DFT results

- Al3InGe4O14 (space group R-3m, #166): r²SCAN (remark: doubtful: the cell and its end members may not have kept one structure) energy of mixing from In2Ge2O7 and Al2Ge2O7 in the Fd-3m structure -0.965 meV/atom